WC gives WTiCN (P-3m1) (under biaxial strain of +1.5% in the (0001) plane, other dimensions fixed) (remark: doubtful: it includes the strain energy of another functional's geometry) a strain energy of 4.072 meV/atom.
SevenNet-0 (machine-learned potential) gives Co2NiSi6 (P-3m1) (-3.6% biaxial strain in the (0001) plane) a strain energy of 13.06 meV/atom and a mean biaxial stress (tension positive) of -4.466 GPa.
DFT-PBE gives hafnium orthosilicate (Cmmm) ((001) biaxial strain, ε = -3%) a strain energy of 28.30 meV/atom and a mean biaxial stress (tension positive) of -14.85 GPa.
DFT (LDA) predicts that PbGe2Se3 (P-3m1) ((0001) biaxial strain, ε = +1.6%) has a strain energy of 3.807 meV/atom and a mean biaxial stress (tension positive) of 1.636 GPa.
PET-OMAD-S (machine-learned potential) gives SnSi2Ge3 (P3m1) (+2.4% uniaxial strain along [1-100], other dimensions held) a strain energy of 4.702 meV/atom and an applied uniaxial stress (σ > 0 for tension) of 2.632 GPa.
DFT-r2SCAN gives La2LuAlO6 (C2/m) (ε = -3.6% along [010], all other strain components zero) a strain energy of 16.87 meV/atom and an applied uniaxial stress (σ > 0 for tension) of -11.79 GPa.
DFT-PBEsol gives an ultrathin sheet of ZrSnN2Cl2 (+1% in-plane biaxial strain) a strain energy of 1.966 meV/atom and a mean in-plane 2D stress (positive = tensile) of 1.865 N/m.
DFT-PBEsol gives A15 Nb3Sb (under biaxial strain of +1.6% in the (001) plane, other dimensions fixed) a strain energy of 11.23 meV/atom and a mean biaxial stress (tension positive) of 6.579 GPa.
PET-OMat-S (machine-learned potential) gives TaNbC2 (R-3m) (+1% uniaxial strain along [11-20]) a strain energy of 1.352 meV/atom and an applied uniaxial stress (σ > 0 for tension) of 3.803 GPa.
MACE-MPA-0 (machine-learned potential) gives titanium monoboride (Pnma) (applied [001]–[010] shear of +3.38%) a strain energy of 5.902 meV/atom and a shear stress τ of 5.374 GPa.
SevenNet-0 (machine-learned potential) gives TaW2MoP4 (Pmm2) (ε = +3% along [100], all other strain components zero) a strain energy of 9.555 meV/atom and an applied uniaxial stress (σ > 0 for tension) of 6.612 GPa.
PET-OMat-S (machine-learned potential) gives MnZn2Te3 (Cm) (-1.6% axial strain in the [100] direction) a strain energy of 1.099 meV/atom and an applied uniaxial stress (σ > 0 for tension) of -0.744 GPa.
CHGNet 0.3.0 (machine-learned potential) gives OI-hafnium dioxide ((001) biaxial strain, ε = -0.8%) a strain energy of 1.695 meV/atom and a mean biaxial stress (tension positive) of -2.928 GPa.
DFT-PBEsol gives Fe6PtCo (P4/mmm) ((110) biaxial strain, ε = -1.5%) (remark: doubtful) a strain energy of 4.223 meV/atom.
PET-MAD-S 1.6+D3(BJ) (machine-learned potential) gives Se3Cl2 (P21/c) (ε = +2.4% along [100], all other strain components zero) a strain energy of 1.082 meV/atom and an applied uniaxial stress (σ > 0 for tension) of 0.516 GPa.
DFT (LDA) predicts that SnGe3SSe3 (Pm) (+2.4% axial strain in the [010] direction) has a strain energy of 2.489 meV/atom and an applied uniaxial stress (σ > 0 for tension) of 1.580 GPa.
DFT-PBEsol predicts that IGZO (R3m) ((0001) biaxial strain, ε = -1%) has a strain energy of 2.115 meV/atom and a mean biaxial stress (tension positive) of -2.849 GPa.
PET-MAD-S 1.6 (machine-learned potential) gives Sr2CaTi2O7 (I4mm) ((100) biaxial strain, ε = +2.25%) a strain energy of 12.00 meV/atom and a mean biaxial stress (tension positive) of 6.476 GPa.
SevenNet-l3i5 (machine-learned potential) gives In3PAs2 (P3m1) (under biaxial strain of +3% in the (0001) plane, other dimensions fixed) a strain energy of 17.86 meV/atom and a mean biaxial stress (tension positive) of 3.120 GPa.
DFT-PBEsol gives paraelectric LN ((0001) biaxial strain, ε = -4.5%) a strain energy of 43.79 meV/atom and a mean biaxial stress (tension positive) of -15.32 GPa.
r²SCAN+D3(BJ) predicts that Sn5S3Se7 (P3m1) ((0001) biaxial strain, ε = -3%) has a strain energy of 21.84 meV/atom and a mean biaxial stress (tension positive) of -4.808 GPa.
PBE+D3 predicts that gray selenium (Se) (under biaxial strain of +3.6% in the (11-20) plane, other dimensions fixed) has a strain energy of 12.04 meV/atom and a mean biaxial stress (tension positive) of 2.309 GPa.
MEAM (force field) gives PtFe (R-3m) ((0001) biaxial strain, ε = -2%) (remark: not the ground state) a strain energy of 13.21 meV/atom and a mean biaxial stress (tension positive) of -8.151 GPa.
PET-OMat-S (machine-learned potential) predicts that RuNiCu3 (I4mm) ((110) biaxial strain, ε = -2.4%) has a strain energy of 8.574 meV/atom and a mean biaxial stress (tension positive) of -5.000 GPa.
DFT-PBE predicts that calcite CaCO3 (R-3c) (+1.5% shear strain between [1-100] and [0001]) has a strain energy of 0.285 meV/atom and a shear stress τ of 0.472 GPa.
PET-OMat-S+D3(BJ) (machine-learned potential) predicts that rhombohedral barium titanium oxide ((0001) biaxial strain, ε = -1.2%) has a strain energy of 3.720 meV/atom and a mean biaxial stress (tension positive) of -3.909 GPa.
MACE-MPA-0 (machine-learned potential) predicts that NaLiNb2O6 (R3) (-1.6% axial strain in the [0001] direction) has a strain energy of 1.433 meV/atom and an applied uniaxial stress (σ > 0 for tension) of -2.401 GPa.
Tersoff (force field) predicts that GeSi7 (P-43m) ((001) biaxial strain, ε = -1.2%) has a strain energy of 2.634 meV/atom and a mean biaxial stress (tension positive) of -1.744 GPa.
DFT-PBEsol gives an ultrathin sheet of PtSSe (-2% in-plane biaxial strain) a strain energy of 10.21 meV/atom and a mean in-plane 2D stress (positive = tensile) of -2.090 N/m.
Tersoff (force field) predicts that 4H diamond (C) (P63/mmc) (+1.6% uniaxial strain along [0001]) has a strain energy of 5.714 meV/atom and an applied uniaxial stress (σ > 0 for tension) of 19.87 GPa.
DFT-PBEsol gives Ta2Nb4AsP5 (Cm) (-1% axial strain in the [010] direction) a strain energy of 1.097 meV/atom and an applied uniaxial stress (σ > 0 for tension) of -2.397 GPa.
DFT-r2SCAN gives CdHgAsBr (R3m) (-3.6% axial strain in the [0001] direction) a strain energy of 5.973 meV/atom and an applied uniaxial stress (σ > 0 for tension) of -1.658 GPa.